| Crystal | Case | Theory | Remark | Result |
|---|---|---|---|---|
| aqueous In(OH)2(H2O)-AsH2 + HF2⁻ reaction (In–As cleavage, InAs cluster model) | 3 further explicit waters, etchant at 1 mol/L, a path on which the metal first binds the new group | ωB97M-V/SMD//B3LYP-D4 | this method missed its lab check; includes the metal's uptake of water; the metal may hold too few waters | relative Gibbs energy of intermediate 1 (bond intact, new group other than H2O on the metal center, 25 °C, separated reactants = 0) -28.8 kJ mol⁻¹; G(TS3, In-F forming) − G(separated reactants) at 25 °C 43.9 kJ mol⁻¹ |
| aqueous SiF3-Ge(SiH3)3 + HF2⁻ reaction (Si–Ge cleavage, SiGe cluster model) | 3 further explicit waters, etchant at 1 mol/L, associative path | LC-ωPBE-D3(BJ)/SMD//B3LYP-D4 | this method missed its lab check | relative Gibbs energy of intermediate 1 (adduct, 25 °C, separated reactants = 0) -14.5 kJ mol⁻¹; Gibbs free energy of TS2 (Si–F bond formation with H transfer) relative to the separated reactants at 25 °C 12.1 kJ mol⁻¹; relative Gibbs energy of the adduct INT2 (25 °C, separated reactants as zero) -7.4 kJ mol⁻¹; Gibbs energy ΔG of the Si–Ge bond-breaking transition state TS3 at 25 °C referenced to infinitely separated reactants 22.5 kJ mol⁻¹; Gibbs free energy change ΔG from the free reactants to the 3rd intermediate (bond broken, central atom bearing a new group) at 25 °C 0.9 kJ mol⁻¹; fourth transition-state free energy with respect to infinitely separated reactants (hydrogen transfer, 25 °C) -3.2 kJ mol⁻¹ |
| aqueous Ga(OH)2(H2O)-NHGa(OH)2(H2O) + HF2⁻ reaction (Ga–N cleavage, GaN cluster model) | 3 further explicit waters, etchant at 1 mol/L, a path on which the metal first binds the new group | r2SCAN-D4/SMD//B3LYP-D4 | this method missed its lab check; includes the metal's uptake of water; the metal may hold too few waters; forms with a further bridge, which can be much lower, were left out | relative Gibbs energy of intermediate 1 (bond intact, new group other than H2O on the metal center, 25 °C, separated reactants = 0) -33.0 kJ mol⁻¹; Gibbs free energy change from the free reactants to the second transition state (formation of the Ga–F bond and 2 hydrogen transfers) at 25 °C -23.2 kJ mol⁻¹; Gibbs energy ΔG of the Ga–N bond-breaking transition state TS3 at 25 °C referenced to infinitely separated reactants 8.2 kJ mol⁻¹ |
| oxidation of the Ge–Si bond in the SiGe cluster model Ge(SiH3)(OH)2-SiH3 by H2O2 in aqueous solution | 6 further explicit waters, etchant at 1 mol/L, multistep oxidation | ωB97M-V/SMD//B3LYP-D4 | this method missed its lab check | free energy of INT1 (bond still intact) relative to isolated reactants at 25 °C 81.8 kJ mol⁻¹; relative free energy of the second intermediate (reference: separated reactants), bond not yet broken, 25 °C 38.1 kJ mol⁻¹; G(Int3) − G(separated reactants), bond broken, nothing in its place, 25 °C 26.7 kJ mol⁻¹; Gibbs energy of the fourth transition state relative to the separated reactants (Ge-O forms, O-O breaks and 2 H transfers, 25 °C) 74.1 kJ/mol |
| aqueous cleavage of the Si-O bond of Si(OH)3-OH by HF2⁻ with NH4⁺ | 3 further explicit waters, etchant at 1 mol/L, its parts already together, associative path | ωB97M-V/C-PCM//B3LYP-D4 | this method missed its lab check | relative Gibbs energy of intermediate 1 (adduct, 25 °C, separated reactants = 0) 29.7 kJ mol⁻¹ |
| aqueous HO2⁻ etch step that breaks the Al-O bond of the Al2O3 model cluster Al(OH)2(H2O)-OAl(OH)2(H2O) but not the etchant's O-O bond | 3 further explicit waters, etchant at 1 mol/L, a path on which the metal first binds the new group | LC-ωPBE-D3(BJ)/SMD//B3LYP-D4 | this method missed its lab check; includes the metal's uptake of water; the metal may hold too few waters; forms with a further bridge, which can be much lower, were left out | relative Gibbs energy of intermediate 1 (bond intact, new group other than H2O on the metal center, 25 °C, separated reactants = 0) -24.1 kJ mol⁻¹ |
| the aqueous cleavage of the Zr-O bond of Zr(OH)3-OZr(OH)3 (a cluster model of ZrO2) by HF with H3O⁺ | 3 further explicit waters, etchant at 1 mol/L, its parts already together, a path on which the metal first binds the new group | r2SCAN-D4/SMD//B3LYP-D4 | this method missed its lab check; includes the metal's uptake of water; the metal may hold too few waters; forms with a further bridge, which can be much lower, were left out | relative Gibbs energy of intermediate 1 (bond intact, new group other than H2O on the metal center, 25 °C, separated reactants = 0) -161.1 kJ mol⁻¹; G_rel of the 2nd TS (2 H transfers, T = 25 °C, zero at isolated reactants) -128.1 kJ mol⁻¹; Gibbs free energy of the second intermediate (bond intact, new non-water ligand on the metal) relative to the separated reactants at 25 °C -162.3 kJ mol⁻¹; Gibbs energy ΔG of the Zr–O bond-breaking transition state TS3 at 25 °C referenced to infinitely separated reactants -117.6 kJ mol⁻¹ |
| the aqueous cleavage of the Si-P bond of SiF3-PH2 (a cluster model of phosphorus-doped silicon) by water | 3 further explicit waters, in pure water, associative path | ωB97M-V/SMD//B3LYP-D4 | this method missed its lab check | relative Gibbs energy of intermediate 1 (adduct, 25 °C, separated reactants = 0) 15.0 kJ mol⁻¹; relative Gibbs energy of the adduct INT2 (25 °C, separated reactants as zero) 15.9 kJ mol⁻¹; free energy of the third transition state (2 hydrogen transfers) relative to the isolated reactants at 25 °C 48.6 kJ mol⁻¹; ΔG(INT3, adduct) vs. separated reactants at 25 °C 7.2 kJ mol⁻¹; ΔG(INT4) vs. separated reactants (adduct, 25 °C) -31.2 kJ mol⁻¹; ΔG(TS5) relative to the separated reactants, Si-P bond breaking with H transfer, 25 °C -23.8 kJ mol⁻¹ |